{"formula": "GeNb₂O₆", "sg": "Cc", "case": "calculated at 300 K", "xc": "r²SCAN", "median free path (heat carriers) [nm]": 40, "median speed (heat carriers) [km/s]": 3.1, "median lifetime (heat carriers) [ps]": 12}
{"formula": "Pd₄S (tetrapalladium sulfide)", "sg": "P4̄2₁c", "case": "calculated at 300 K", "xc": "r²SCAN", "median free path (heat carriers) [nm]": 4.0, "median speed (heat carriers) [km/s]": 1.7, "median lifetime (heat carriers) [ps]": 2.2}
{"formula": "ordered W₀.₅Mo₀.₅TeSe", "sg": "P6̄m2", "case": "calculated at 300 K", "xc": "r²SCAN+rVV10", "median free path (heat carriers) [nm]": 100, "median speed (heat carriers) [km/s]": 2.4, "median lifetime (heat carriers) [ps]": 38}
{"formula": "AlSe", "sg": "P-6m2", "case": "at 300 K", "xc": "r²SCAN+rVV10", "median free path (heat carriers) [nm]": 100, "median speed (heat carriers) [km/s]": 2.4, "median lifetime (heat carriers) [ps]": 38}
{"formula": "Bi2In4S9", "sg": "P21/m", "case": "at 300 K", "xc": "r²SCAN+rVV10", "median free path (heat carriers) [nm]": 5.0, "median speed (heat carriers) [km/s]": 1.3, "median lifetime (heat carriers) [ps]": 4.3}
{"formula": "ordered Ba₀.₅Ca₀.₅HPO₄", "sg": "P2₁/c", "case": "calculated at 300 K", "xc": "r²SCAN", "median free path (heat carriers) [nm]": 12, "median speed (heat carriers) [km/s]": 2.4, "median lifetime (heat carriers) [ps]": 4.4}
{"formula": "shcherbinaite (vanadia)", "case": "calculated at 300 K", "xc": "r²SCAN+rVV10", "median free path (heat carriers) [nm]": 16, "median speed (heat carriers) [km/s]": 3.3, "median lifetime (heat carriers) [ps]": 5.0}
{"formula": "V₃CrZn₂O₈", "sg": "R3̄", "case": "calculated at 300 K", "xc": "r²SCAN+U", "median free path (heat carriers) [nm]": 140, "median speed (heat carriers) [km/s]": 3.6, "median lifetime (heat carriers) [ps]": 35}
{"formula": "AlYGeO₅", "sg": "Pbam", "case": "calculated at 300 K", "xc": "r²SCAN", "median free path (heat carriers) [nm]": 68, "median speed (heat carriers) [km/s]": 4.1, "median lifetime (heat carriers) [ps]": 12}
{"formula": "SrMn₃P₄O₁₄", "sg": "P2₁/c", "case": "calculated at 300 K", "xc": "r²SCAN+U", "median free path (heat carriers) [nm]": 23, "median speed (heat carriers) [km/s]": 3.0, "median lifetime (heat carriers) [ps]": 6.3}
{"formula": "LiNbO3-type manganese metatitanate", "case": "calculated at 600 K", "xc": "r²SCAN+U", "median free path (heat carriers) [nm]": 16, "median speed (heat carriers) [km/s]": 3.9, "median lifetime (heat carriers) [ps]": 3.1}
{"formula": "YBiMg2O6", "sg": "R3", "case": "at 300 K", "xc": "r²SCAN", "median free path (heat carriers) [nm]": 59, "median speed (heat carriers) [km/s]": 3.2, "median lifetime (heat carriers) [ps]": 17}
{"formula": "KNb₃O₈ (potassium triniobate)", "sg": "Cmcm", "case": "calculated at 600 K", "xc": "r²SCAN", "median free path (heat carriers) [nm]": 3.1, "median speed (heat carriers) [km/s]": 2.5, "median lifetime (heat carriers) [ps]": 1.3}
{"formula": "MgKBO₃", "sg": "P2₁3", "case": "calculated at 600 K", "xc": "r²SCAN", "median free path (heat carriers) [nm]": 6.1, "median speed (heat carriers) [km/s]": 2.9, "median lifetime (heat carriers) [ps]": 1.9}
{"formula": "RuPS", "sg": "P21/c", "case": "at 600 K", "xc": "r²SCAN", "median free path (heat carriers) [nm]": 46, "median speed (heat carriers) [km/s]": 4.2, "median lifetime (heat carriers) [ps]": 9.9}
{"formula": "YGeF7", "sg": "P21/c", "case": "at 300 K", "xc": "r²SCAN", "median free path (heat carriers) [nm]": 31, "median speed (heat carriers) [km/s]": 3.0, "median lifetime (heat carriers) [ps]": 8.7}
{"formula": "SnTiO₃", "sg": "P2₁/m", "case": "calculated at 300 K", "xc": "r²SCAN+rVV10", "median free path (heat carriers) [nm]": 15, "median speed (heat carriers) [km/s]": 2.5, "median lifetime (heat carriers) [ps]": 6.3}
{"formula": "Sc₂ZnGeO₆", "sg": "R3", "case": "calculated at 600 K", "xc": "r²SCAN", "median free path (heat carriers) [nm]": 17, "median speed (heat carriers) [km/s]": 3.5, "median lifetime (heat carriers) [ps]": 4.0}
{"formula": "ScCuBaTe₂Se", "sg": "Cmcm", "case": "calculated at 600 K", "xc": "r²SCAN+rVV10", "median free path (heat carriers) [nm]": 13, "median speed (heat carriers) [km/s]": 2.0, "median lifetime (heat carriers) [ps]": 6.4}
{"formula": "δ-Al₃Pd₂", "case": "calculated at 300 K", "xc": "r²SCAN", "median free path (heat carriers) [nm]": 77, "median speed (heat carriers) [km/s]": 3.3, "median lifetime (heat carriers) [ps]": 21}
{"formula": "BaNd2PdO5", "sg": "P4/mbm", "case": "at 300 K", "xc": "r²SCAN", "median free path (heat carriers) [nm]": 10, "median speed (heat carriers) [km/s]": 2.4, "median lifetime (heat carriers) [ps]": 4.9}
{"formula": "HfY₂S₅", "sg": "Pnma", "case": "calculated at 300 K", "xc": "r²SCAN", "median free path (heat carriers) [nm]": 38, "median speed (heat carriers) [km/s]": 2.8, "median lifetime (heat carriers) [ps]": 13}
{"formula": "Mg4TeSe3", "sg": "R3m", "case": "at 300 K", "xc": "r²SCAN+rVV10", "median free path (heat carriers) [nm]": 66, "median speed (heat carriers) [km/s]": 2.2, "median lifetime (heat carriers) [ps]": 29}
{"formula": "Al₁₂Mo", "sg": "Im3̄", "case": "calculated at 300 K", "xc": "r²SCAN", "median free path (heat carriers) [nm]": 18, "median speed (heat carriers) [km/s]": 3.7, "median lifetime (heat carriers) [ps]": 4.2}